Compound  Case  Theory  Remark  Result
gas-phase reaction GeCl3(NiPr2) → GeCl3(NHiPr) + propene  -  ωB97M-V//PBE0-D3(BJ)  not checked against measurements  single-step enthalpy barrier at 298 K 280.2 kJ/mol; single-step barrier height in Gibbs free energy at 298 K and 1 bar 277 kJ/mol; single-step barrier height in Gibbs free energy at 500 K and 1 bar 276 kJ/mol; single-step barrier height in Gibbs free energy at 700 K and 1 bar 275 kJ/mol
homogeneous gas reaction MoO₂Cl₂ + SiH₂Cl₂ → MoO(SiH₂ClO)Cl₃ (addition route)  -  PW6B95-D3(BJ)//ωB97X-D3(BJ)  not checked against measurements  activation enthalpy at 298 K relative to the separated reactants on the singlet surface 63.7 kJ/mol
gas-phase reaction SnH3(CF3) → SnH2 + CHF3  -  ωB97M(2)//PBE0-D3(BJ)  not checked against measurements  single-step enthalpy barrier at 298 K 240.2 kJ/mol
gas-phase reaction Hf(OMe)4 + HF → HfF(OMe)3 + MeOH  -  r2SCAN-D4//PBE0-D3(BJ)  not checked against measurements; the saddle lies below the separated products; the reactants first form a complex; the barrier from the reactants' complex may be much higher  one-step enthalpic barrier at 298 K, measured from the isolated reactants -52.0 kJ/mol
the gas-phase reaction Ti(NMe2)4 + HF → TiF(NMe2)3 + HNMe2  -  r2SCAN-D4//PBE0-D3(BJ)  not checked against measurements; the reactants first form a complex; the barrier from the reactants' complex may be much higher  one-step enthalpic barrier at 298 K, measured from the isolated reactants -51.8 kJ/mol
gas-phase reaction SiEt4 + H2S → SiEt3(SH) + C2H6  -  ωB97M-V//PBE0-D3(BJ)  not checked against measurements; the barrier from the reactants' complex may be much higher  one-step enthalpic barrier at 298 K, measured from the isolated reactants 207.5 kJ/mol; ΔG^‡ at 298 K, 1 bar for one step, referenced to isolated reactants 252 kJ/mol; ΔG^‡ at 500 K, 1 bar for one step, referenced to isolated reactants 281 kJ/mol; ΔG^‡ at 700 K, 1 bar for one step, referenced to isolated reactants 310 kJ/mol
gas-phase reaction WCl4 + NH3 → WCl3(NH2) + HCl  -  ωB97M-V//PBE0-D3(BJ)  not checked against measurements; the barrier from the reactants' complex may be much higher  one-step enthalpic barrier at 298 K, measured from the isolated reactants 43.3 kJ/mol; ΔG^‡ at 298 K, 1 bar for one step, referenced to isolated reactants 83 kJ/mol; ΔG^‡ at 500 K, 1 bar for one step, referenced to isolated reactants 110 kJ/mol; ΔG^‡ at 700 K, 1 bar for one step, referenced to isolated reactants 135 kJ/mol
gas-phase reaction Ni(dmap)2 + H → Ni(CH₃N(CH₃)CHCH(CH₃)O)(dmap) + H₂  dmap: 1-dimethylamino-2-propoxide  PBE0-D3(BJ)//ωB97X-D3(BJ)  the same calculation in ωB97M-V missed its lab check on activation energies; spin-contaminated  enthalpy of the doublet transition state relative to the separated reactants at 298 K 13.0 kJ/mol
gas-phase protolysis Al(CH3CH(CH3)O)(CH3)2 + HCOOH → Al(CH3CH(CH3)O)(HCOO)(CH3) + CH4  -  ωB97M-V//ωB97X-D3(BJ)  this method missed its lab check on activation energies  activation enthalpy at 298 K relative to the separated reactants on the singlet surface -65.8 kJ/mol
gas-phase reaction Bi(OtBu)3 + HF → BiF(OtBu)2 + tBuOH  -  ωB97M-V//PBE0-D3(BJ)  not checked against measurements; the reactants first form a complex; the barrier from the reactants' complex may be much higher  one-step enthalpic barrier at 298 K, measured from the isolated reactants -40.9 kJ/mol; ΔG^‡ at 298 K, 1 bar for one step, referenced to isolated reactants 5 kJ/mol; ΔG^‡ at 500 K, 1 bar for one step, referenced to isolated reactants 37 kJ/mol; ΔG^‡ at 700 K, 1 bar for one step, referenced to isolated reactants 70 kJ/mol
gas-phase reaction GaBr3 + H2O → GaBr2(OH) + HBr  -  ωB97M(2)//ωB97M-V  not checked against measurements; the saddle lies below the separated products; the barrier from the reactants' complex may be much higher  one-step enthalpic barrier at 298 K, measured from the isolated reactants 40.9 kJ/mol
the gas-phase reaction Si(CH3)2(N(CH3)2)2 + SiH3OH → Si(CH3)2(OSiH3)(N(CH3)2) + HN(CH3)2  second reactant: a molecular model of a lone silanol, in its smallest model; surface modeled: silica  ωB97M-V//ωB97X-D3(BJ)  not checked against measurements; part of the path wasn't followed, so the barrier may be higher  activation enthalpy at 298 K relative to the separated reactants on the singlet surface 41.5 kJ/mol
gas-phase reaction ZnMe(O2CH) → ZnHMe + CO2  -  PBE0-D3(BJ)  not checked against measurements  single-step enthalpy barrier at 298 K 131.8 kJ/mol; single-step entropy of the transition state relative to the reactants at 298 K and 1 bar 3 J/(mol K)
abstraction Hf(CH₃O)₄(g) + H(g) → Hf(CH₃O)₃(HCHO)(g) + H₂(g)  -  PW6B95-D3(BJ)//ωB97X-D3(BJ)  the same calculation in ωB97M-V missed its lab check on activation energies  enthalpy of the doublet transition state relative to the separated reactants at 298 K 10.7 kJ/mol
gas-phase reaction MoOCl4 + SiH3OH → Mo(OSiH3)(OH)Cl4  second reactant: a molecular model of a lone silanol, in its smallest model; surface modeled: silica  CCSD(T)//ωB97X-D3(BJ) (ωB97X-V for some structures)  not checked against measurements; its basis overbinds saddles with such heavy atoms, so the barrier is probably too low  activation enthalpy at 298 K relative to the separated reactants on the singlet surface 104.5 kJ/mol
gas-phase reaction Si(CH3)3(N(CH3)2) + Si(OH)(OSiH3)3 → Si(CH3)3(OSi(OSiH3)3) + HN(CH3)2  second reactant: a molecular model of a lone silanol; surface modeled: silica  PW6B95-D3(BJ)//ωB97X-D3(BJ)  not checked against measurements  activation enthalpy at 298 K relative to the separated reactants on the singlet surface 16.2 kJ/mol
gas-phase reaction Zr(N(CH3)2)4 → ZrH(N(CH3)2)3 + CH3NCH2  -  ωB97M-V//PBE0-D3(BJ)  this method missed its lab check on main-group barriers; the saddle lies below the separated products  single-step activation enthalpy at 298 K 161.4 kJ/mol
oxidative addition Co(CO)₂(NO)(g) + CH₃OH(g) → CoH(CH₃O)(CO)₂(NO)(g)  -  r2SCAN-D4//ωB97X-D3(BJ)  the same calculation in ωB97M-V missed its lab check on activation energies; spin-contaminated  activation enthalpy at 298 K relative to the separated reactants on the singlet surface 85.9 kJ/mol
the gas-phase reaction Zn(C2H5)(dmap) → ZnH(C2H5) + CH3N(CH3)CH2C(CH3)O  dmap: 1-dimethylamino-2-propoxide  PBE0-D3(BJ)  the same calculation in ωB97M-V missed its lab check on main-group barriers; the saddle lies below the separated products  single-step activation enthalpy at 298 K 139.8 kJ/mol; entropy change on activation at 298 K and 1 bar, one step 0 J/(mol K)
gas-phase reaction Ir(MeCp)(cod) → IrH(cod) + cyclo[C(CH2)CHCHCHCH]  cod: 1,5-cyclooctadiene  rev-vdW-DF2//PBE0-D3(BJ)  the same calculation in ωB97M-V missed its lab check on main-group barriers; the saddle lies below the separated products  single-step activation enthalpy at 298 K 281.9 kJ/mol
gas-phase reaction Al(CH3CH(CH3)O)Cl2 → AlHCl2 + CH3C(CH3)O  -  CCSD(T)//PBE0-D3(BJ)  the same calculation in ωB97M-V missed its lab check on main-group barriers; the saddle lies below the separated products  single-step activation enthalpy at 298 K 127.5 kJ/mol
gas-phase reaction NbH5 + H2O → NbH4(OH) + H2  -  ωB97M(2)//ωB97M-V  not checked against measurements; the reactants first form a complex; the barrier from the reactants' complex may be much higher  one-step enthalpic barrier at 298 K, measured from the isolated reactants -68.8 kJ/mol
gas-phase abstraction reaction of SiHCl₃ with CF₃ to give SiCl₃ and CHF₃  -  ωB97M-V//ωB97X-D3(BJ)  this method missed its lab check on activation energies  enthalpy of the doublet transition state relative to the separated reactants at 298 K 19.5 kJ/mol
gas-phase reaction SiH2(NHtBu)2 → Si(NHtBu)2 + H2  -  ωB97M(2)//PBE0-D3(BJ)  the same calculation in ωB97M-V missed its lab check  single-step enthalpy barrier at 298 K 300.1 kJ/mol